Simulation summary

Within SevenNet-l3i5 (machine-learned potential), YLuV₂Se₈ (I4̄) (remark: doubtful: the cell and its end members may not have kept one structure) is found to have a ΔH_mix relative to YVSe₄ (I41/a) and LuVSe₄ (I41/a) of 0.566 meV atom⁻¹.